With PBEsol, we obtain for wurtzite GaN with B on 16.7% of the cation sites ((0001) film at -3% biaxial strain, one quasi-random Ga40B8N48 cell, uniform polarization reversal through the layered hexagonal structure) a spontaneous polarization (half the charge switched along c) of 153.9 μC/cm².